{"compound": "Hf3Cu2Ag", "space_group": "No. 35", "method": "DFT-PBEsol", "density of states N(E) averaged over approximately E_F ± 0.4 eV [states/eV per atom]": 0.515, "modulus of rigidity (Hill average) [GPa]": 59.59, "modulus of elasticity (Hill average) [GPa]": 156.1, "maximum zone-centre vibrational frequency of the computational cell [1/cm]": 184.2, "enthalpy of mixing ΔH_mix from the P4/nmm end members HfCu and HfAg [meV per atom]": 19.58, "ν (Hill average)": 0.310}
{"compound": "Ca2AlF8", "space_group": "No. 12", "method": "DFT-r2SCAN", "density of states N(E) averaged over approximately E_F ± 0.4 eV [states/eV per atom]": 1.052}
{"compound": "ZrIn3", "space_group": "Fmmm", "method": "DFT-r2SCAN", "density of states N(E) averaged over approximately E_F ± 0.4 eV [states/eV per atom]": 0.360}
{"compound": "Ti6Nb2VZn3", "space_group": "No. 65", "system": "+2.4% biaxial strain parallel to (001)", "method": "DFT-PBEsol", "density of states N(E) averaged over approximately E_F ± 0.4 eV [states/eV per atom]": 1.277, "energy difference ΔE with respect to the unstrained lattice [meV per atom]": 9.098, "average in-plane stress (tensile positive) [GPa]": 3.711}
{"compound": "In4Ga2N3As3", "space_group": "No. 156", "method": "DFT-PBEsol", "density of states N(E) averaged over approximately E_F ± 0.4 eV [states/eV per atom]": 0.137, "modulus of rigidity (Hill average) [GPa]": 26.79, "modulus of elasticity (Hill average) [GPa]": 72.50, "elastic constant C11 [GPa]": 116.0, "elastic constant C12 [GPa]": 66.51, "elastic constant C13 [GPa]": 52.51}
{"compound": "Ge3Sc2Se2Te4", "space_group": "No. 160", "method": "rSCAN", "density of states N(E) averaged over approximately E_F ± 0.4 eV [states/eV per atom]": 0.190}
{"compound": "CoCu", "space_group": "P63/mmc", "method": "HSE12", "density of states N(E) averaged over approximately E_F ± 0.4 eV [states/eV per atom]": 0.334, "spin polarisation in the vicinity of the Fermi level [%]": -35.81, "maximum atom-resolved spin moment [μ_B]": 2.177}
{"compound": "Mg2Ag2PdSn", "space_group": "No. 8", "method": "DFT-r2SCAN", "density of states N(E) averaged over approximately E_F ± 0.4 eV [states/eV per atom]": 0.234, "maximum zone-centre vibrational frequency of the computational cell [1/cm]": 251.6}